First-principles data

[BLYP] Hf2Ta3VC6 [P3m1]: density of electronic states g(E) within roughly 0.4 eV on either side of the Fermi level = 0.317 states/eV per atom